DFT results

Compound & Space group & Case & Theory & Remark & Result \\
\hline
rubidium copper vanadium sulfide Rb$_{2}$CuVS$_{4}$ & No. 70 & molybdenum replacing vanadium, 1 in 4 & r²SCAN & - & cell spin magnetic moment 1 μB; largest atomic spin magnetic moment 0.614 μB \\
CuMoO4 & Cmcm & (100) surface, 8.4 Å film & r²SCAN & - & work function Φ 6.18 eV \\
MgCu2Zn10 & P-1 & Co substituting for Cu (site 2 of 2), 1 in 4 & PBEsol & - & substitution energy -0.06 eV \\
CaAlSi & I41md & (110) surface, 13.4 Å film & PBEsol & - & work function Φ 3.67 eV \\
Ca$_{4}$PBr$_{5}$ & No. 12 & - & PBEsol & - & m$_{e}$* 0.52 m0 \\
HgCd$_{2}$Se$_{2}$Te & No. 8 & chlorine replacing selenium (next to 2 Cd and 2 Hg), 1 in 12 & HSE06 & - & computed largest spacing between adjacent energy levels near the Fermi level 0.787 eV; computed E$_{gap}$ (HOMO-LUMO) 0.000 eV \\
intermetallic LiScPdSn & No. 216 & (110) surface plane, 9.1 Å film & LDA & - & work function Φ 2.56 eV \\
intermetallic NiAu$_{2}$ & No. 139 & (110) surface plane, 8.0 Å film & HSE06 & doubtful & density of states N(E) averaged over approximately E$_{F}$ ± 0.2 eV 0.522 states/eV per atom \\
SnCdAg$_{2}$Te$_{3}$Se & No. 8 & - & TASK & - & photon energy at which the absorption coefficient reaches 10 μm⁻¹ 1.682 eV; R(589 nm) 24.37 %; n(589 nm) 2.691; extinction coefficient k at 589 nm 0.780; n(193 nm) 1.851; extinction coefficient k at 193 nm 1.801 \\
intermetallic CaMg$_{2}$Pd$_{9}$ & No. 123 & - & HSE06 & - & density of states N(E) averaged over approximately E$_{F}$ ± 0.4 eV 0.555 states/eV per atom \\
Ca2MgWN4 & Pmn21 & - & TASK & - & hole effective mass (harmonic mean over directions) 2.214 m0 \\
sodium lithium oxide NaLiO$_{2}$ & No. 187 & - & MACE-MPA-0+D3(BJ) (machine-learned potential) & - & elastic constant C$_{11}$ 77.31 GPa; elastic constant C$_{12}$ 85.42 GPa; elastic constant C$_{13}$ -12.26 GPa; elastic constant C$_{33}$ 154.7 GPa; elastic constant C$_{44}$ -1.80 GPa; excess enthalpy over a mechanical mixture of P-6m2 LiO and P-6m2 NaO 177.8 meV/atom \\
Ge$_{2}$Si$_{5}$C & No. 8 & (010) surface plane, 9.2 Å film & PET-OMat-S (machine-learned potential) & - & specific surface energy 0.89 J/m^2 \\
Hg$_{4}$S$_{2}$SeTe & No. 25 & iodine replacing selenium, 1 in 4 & HSE06 & doubtful: it includes the strain energy of another functional's geometry & substitution energy 0.40 eV \\
Mg$_{2}$SbAsSe$_{6}$ & No. 146 & - & rev-vdW-DF2 & - & m$_{e}$* 0.52 m0 \\
NbO & Pm-3m & Pb substituting for Nb, 1 in 12 & r2SCAN+SOC & - & substitution energy 4.36 eV \\
lutetium iron silicide LuFe$_{2}$Si$_{2}$ & No. 139 & (100) surface plane, 3.9 Å film & HSE12s & doubtful: it includes the strain energy of another functional's geometry & specific surface energy 0.37 J/m^2 \\
intermetallic LaNiPt$_{3}$Ga$_{6}$ & No. 187 & - & r²SCAN & - & ρ$_{calc}$ 10.91 g cm⁻³; mean distance to the closest neighbouring atom 2.574 Å; cell length a 7.287 Å; unit-cell parameter c 3.976 Å; mean separation ⟨d⟩ between platinum and its 8 closest neighbors 2.674 Å; mean separation ⟨d⟩ between nickel and its 8 closest neighbors 2.509 Å \\
IrRh7 & Fm-3m & neutral Ir vacancy, 32-atom cell & PBEsol & - & density of states N(E) averaged over approximately E$_{F}$ ± 0.4 eV 1.289 states/eV per atom \\
MnCu$_{2}$SiSe$_{4}$ & No. 121 & neutral copper vacancy, 32-atom cell, from the pure elements & r²SCAN & - & energy of formation 0.32 eV \\
tin silicide SnSi$_{6}$ & No. 12 & neutral lithium interstitial, 42-atom cell, Sn-rich & PBEsol & - & energy of formation -0.05 eV \\
AgCu4F8 & C2/m & neutral Cu vacancy (site 1 of 2), 26-atom cell & HISS & - & cell spin magnetic moment 7 μB; largest atomic spin magnetic moment 0.865 μB \\
Si$_{5}$C & No. 10 & antimony replacing silicon (site 3 of 5), 1 in 20 & MACE-MPA-0 (machine-learned potential) & - & substitution energy 0.54 eV \\
Sb$_{2}$Se$_{2}$Te & No. 160 & rhenium replacing antimony (next to 6 Se), 25% Re & r²SCAN & doubtful & cell spin magnetic moment 0.167 μB; largest atomic spin magnetic moment 0.135 μB \\
Co$_{4}$Ru$_{3}$Ge$_{2}$Si$_{2}$ & No. 156 & platinum replacing ruthenium (7-fold site), 1 in 9 & r²SCAN & - & substitution energy -0.58 eV \\
intermetallic Sc$_{3}$HfPd$_{4}$ & No. 166 & - & PBEsol & - & bulk modulus B$_{0}$ 128 GPa \\
intermetallic RhPd$_{4}$Cu$_{5}$ & No. 123 & neutral copper vacancy (site 2 of 3), 40-atom cell & r²SCAN & - & mean radial displacement of the defect's first coordination shell (positive outward) -0.138 Å; largest displacement magnitude among host-lattice atoms 0.244 Å \\
cesium gold arsenide Cs$_{5}$AuAs$_{2}$ & No. 166 & - & PBEsol & - & m$_{e}$* 0.45 m0 \\
In$_{2}$SiS & No. 115 & - & PBEsol & - & V/N 26.8 Å³/atom \\
intermetallic RhNi & No. 141 & (100) surface plane, 3.6 Å film & r²SCAN & - & density of states N(E) averaged over approximately E$_{F}$ ± 0.2 eV 1.220 states/eV per atom; spin polarisation near the Fermi level -53.58 %; largest atomic spin magnetic moment 1.056 μB \\
phi-AgIn2 & I4/mcm & Hf substituting for In, 1 in 16 & r²SCAN & - & substitution energy 0.49 eV \\
YCu2Si2 & - & (100) film, about 8 Å thick, with Au for the outermost Cu & HSE06 & - & work function Φ 4.35 eV \\